{"compound": "Rb7ZrP4", "space_group": "#31", "method": "r2SCAN+rVV10", "average Bader charge of Rb [e]": 0.72, "average Bader charge of Zr [e]": 1.73, "average Bader charge of P [e]": -1.70}
{"compound": "BaNi2Al9", "space_group": "P6/mmm", "method": "DFT-r2SCAN", "average Bader charge of Ba [e]": 1.12, "average Bader charge of Ni [e]": -4.61, "average Bader charge of Al [e]": 0.90}
{"compound": "Ca2OsIO6", "space_group": "C2/m", "method": "DFT-r2SCAN", "average Bader charge of Ca [e]": 1.63, "average Bader charge of Os [e]": 2.75, "average Bader charge of I [e]": 0.57, "average Bader charge of O [e]": -1.10}
{"compound": "iridium ditelluride (IrTe2)", "space_group": "#5", "method": "r2SCAN+rVV10", "average Bader charge of Ir [e]": -0.41, "average Bader charge of Te [e]": 0.20}
{"compound": "Sr3IrC4", "space_group": "C2/m", "method": "DFT-r2SCAN", "average Bader charge of Sr [e]": 1.44, "average Bader charge of Ir [e]": -0.74, "average Bader charge of C [e]": -0.89}
{"compound": "BaLa2S4", "space_group": "#62", "method": "r2SCAN+rVV10", "average Bader charge of Ba [e]": 1.48, "average Bader charge of La [e]": 1.92, "average Bader charge of S [e]": -1.33}
{"compound": "Y3Cu4Si4", "space_group": "#71", "method": "DFT-r2SCAN", "average Bader charge of Y [e]": 1.66, "average Bader charge of Cu [e]": -0.33, "average Bader charge of Si [e]": -0.91}
{"compound": "MnICl3", "space_group": "#14", "method": "r2SCAN+U+rVV10", "average Bader charge of Mn [e]": 1.56, "average Bader charge of I [e]": 0.21, "average Bader charge of Cl [e]": -0.59}
{"compound": "Sc2ZrS3", "space_group": "#194", "method": "DFT-r2SCAN", "average Bader charge of Sc [e]": 1.61, "average Bader charge of Zr [e]": 1.53, "average Bader charge of S [e]": -1.58}
{"compound": "InZr3F15", "space_group": "#167", "method": "DFT-r2SCAN", "average Bader charge of In [e]": 2.26, "average Bader charge of Zr [e]": 2.95, "average Bader charge of F [e]": -0.74}
{"compound": "NpPO4", "space_group": "#14", "method": "r2SCAN+U", "average Bader charge of Np [e]": 2.32, "average Bader charge of P [e]": 3.87, "average Bader charge of O [e]": -1.55}
{"compound": "TbRuGa3", "space_group": "#221", "method": "DFT-r2SCAN", "average Bader charge of Tb [e]": 1.48, "average Bader charge of Ru [e]": -0.97, "average Bader charge of Ga [e]": -0.17}